DFT results

formula	space group	theory	result
GaSeS	Pmna, no. 53	PET-MAD-S 1.6 (machine-learned potential)	VRH shear modulus G 14.85 GPa; Hill-averaged Young's modulus 38.16 GPa; Poisson's ratio (Hill) 0.285; isotropic aggregate VP 3.453 km s⁻¹; shear sound speed (polycrystalline) 1.893 km s⁻¹; Debye temperature (elastic) 217.4 K
ZrNb3C4	Pmmm	PET-OMat-S (machine-learned potential)	VRH shear modulus G 159.3 GPa; Hill-averaged Young's modulus 398.3 GPa; Poisson's ratio (Hill) 0.250; isotropic aggregate VP 8.063 km s⁻¹; shear sound speed (polycrystalline) 4.654 km s⁻¹; Debye temperature (elastic) 675.8 K
Sc2MgSi2	P4/mbm	DFT-PBEsol	VRH shear modulus G 66.20 GPa; Hill-averaged Young's modulus 159.8 GPa; C11 167.5 GPa; C12 46.57 GPa; C13 67.53 GPa; C33 122.1 GPa
TiPt2S2Se4	Cm	rVV10	VRH shear modulus G 23.49 GPa; Hill-averaged Young's modulus 59.70 GPa; Poisson's ratio (Hill) 0.271
Mg3CdSTe3	R3m	PET-OMat-S (machine-learned potential)	VRH shear modulus G 12.89 GPa; Hill-averaged Young's modulus 34.63 GPa; C11 60.02 GPa; C12 29.61 GPa; C13 24.01 GPa; C33 56.21 GPa
CoMgSb	F-43m	MACE-MPA-0 (machine-learned potential)	VRH shear modulus G 35.95 GPa; Hill-averaged Young's modulus 92.92 GPa; C11 125.0 GPa; C12 49.36 GPa; C44 34.77 GPa; Poisson's ratio (Hill) 0.292
KCs3RbF5	Cm, no. 8	hybrid DFT (HSE06)	VRH shear modulus G 11.72 GPa; Hill-averaged Young's modulus 30.21 GPa; maximum phonon frequency at Γ (simulation cell) 218.6 cm^-1; energy of mixing ΔE_mix (reference states: RbK4F5 and RbCs4F5, both in space group C2/m) 11.34 meV atom⁻¹; Poisson's ratio (Hill) 0.288; isotropic aggregate VP 3.108 km s⁻¹
Hg3Zn3Se5Te	P3m1	DFT-PBEsol	VRH shear modulus G 18.09 GPa; Hill-averaged Young's modulus 48.78 GPa; C11 75.51 GPa; C12 42.95 GPa; C13 36.75 GPa; C33 100.5 GPa
ordered Ga0.5Al0.5Sb	P-4m2, no. 115	DFT (r2SCAN)	VRH shear modulus G 33.45 GPa; Hill-averaged Young's modulus 83.41 GPa; C11 105.4 GPa; C12 20.36 GPa; C13 39.23 GPa
Ga2AgCuSe4	I-4, no. 82	DFT-PBEsol	VRH shear modulus G 24.04 GPa; Hill-averaged Young's modulus 64.24 GPa; maximum phonon frequency at Γ (simulation cell) 245.6 cm^-1; energy of mixing ΔE_mix (reference states: CuGaSe2 and AgGaSe2, both in space group I-42d) 7.824 meV atom⁻¹; Poisson's ratio (Hill) 0.336; isotropic aggregate VP 4.141 km s⁻¹
MgSc3C	Pm-3m	PET-OMAD-S (machine-learned potential)	VRH shear modulus G 58.00 GPa; Hill-averaged Young's modulus 141.6 GPa; C11 171.0 GPa; C12 41.38 GPa; C44 53.86 GPa; Poisson's ratio (Hill) 0.221
GaKGe	P63/mmc, no. 194	PET-MAD-S 1.6+D3(BJ) (machine-learned potential)	VRH shear modulus G 26.53 GPa; Hill-averaged Young's modulus 62.97 GPa; C11 110.6 GPa; C12 26.38 GPa; C13 6.68 GPa; C33 41.63 GPa
ordered Mg0.2Zn0.8O	I4/m, no. 87	DFT-PBEsol	VRH shear modulus G 77.58 GPa; Hill-averaged Young's modulus 203.6 GPa; C11 270.0 GPa; C12 130.7 GPa; C13 141.1 GPa
Sn3Se2Te	C2/c	DFT-PBEsol	VRH shear modulus G 29.97 GPa; Hill-averaged Young's modulus 75.40 GPa; Poisson's ratio (Hill) 0.258; isotropic aggregate VP 3.796 km s⁻¹; shear sound speed (polycrystalline) 2.168 km s⁻¹; Debye temperature (elastic) 236.6 K
GaZn2AgTe4	I-42m, no. 121	PET-OMat-S (machine-learned potential)	VRH shear modulus G 17.95 GPa; Hill-averaged Young's modulus 46.96 GPa; C11 57.05 GPa; C12 33.82 GPa; C13 33.17 GPa; C33 53.31 GPa
Zn2Cd2SeTe3	P-4m2, no. 115	MACE-MPA-0 (machine-learned potential)	VRH shear modulus G 16.07 GPa; Hill-averaged Young's modulus 42.77 GPa; C11 68.13 GPa; C12 20.69 GPa; C13 36.19 GPa; C33 57.56 GPa